Task: estimate the transition-state theory on r²SCAN+rVV10 result for trichloro(cyclopentadienyl)hafnium adsorbed on a full inhibitor layer of butanethiol (bound by BuSH + OH* → C4H9S* + H2O; 3.3 per nm²) on non-crystalline HfO$_{2}$ with 6.7 surface OH groups per square nanometer (supercell area of 1.19 nm²) (remark: not checked against measurements; one patch of a glass that a learned potential made; with estimated vibrations).
Answer: Arrhenius activation energy of molecular desorption (250 °C) 1.34 eV, log10 of the prefactor of molecular desorption in s⁻¹ (250 °C) 18.9, log10 of the rate constant of molecular desorption in s⁻¹ (150 °C) 3.0, log10 of the rate constant of molecular desorption in s⁻¹ (250 °C) 6.0 and log10 of the rate constant of molecular desorption in s⁻¹ (350 °C) 8.1

Task: estimate the transition-state theory on ωB97M-V//r²SCAN+rVV10 result for triisobutylaluminium adsorbed on a full inhibitor layer of (dimethylamino)trimethylsilane (bound by SiMe3(NMe2) + H* → SiC3H9* + C2H7N; 0.7 per nm²) on model SiOCH: methylated a-SiO$_{2}$, 2.8 Si-CH$_{3}$ nm⁻², 1.4 OH nm⁻² (supercell area of 1.45 nm²) (remark: not checked against measurements; one patch of a glass that a learned potential made; the slab may have a lower form; with estimated vibrations).
Answer: Arrhenius activation energy of molecular desorption (250 °C) 0.86 eV, log10 of the rate constant of molecular desorption in s⁻¹ (150 °C) 9.2, log10 of the rate constant of molecular desorption in s⁻¹ (250 °C) 11.2 and log10 of the rate constant of molecular desorption in s⁻¹ (350 °C) 12.5